compound	case	functional	remark	s contribution to the local spin moment in the PAW sphere [electrons]	l = 1 projected spin population in the atom's PAW augmentation sphere [electrons]	on-site d spin population (PAW sphere) [electrons]
amorphous InGaZnO4	In atom (neighbours O at 2.10, 2.14, 2.20, 2.28, 2.29 and 2.32 Å; nearest metal Zn at 3.01 Å; 3.93 Å from the defect) at an O vacancy (charge +1; the missing O was bonded to 1 In, 1 Ga and 2 Zn; nearest metals Ga at 1.9 Å, Zn at 2.3 Å, In at 2.4 Å, Zn at 2.4 Å and In at 3.6 Å)	LAK on r²SCAN geometries	a learned potential made the glass; it may ionize in a larger cell; this form is never the stable one in HSE06	0.002	0.001	0.000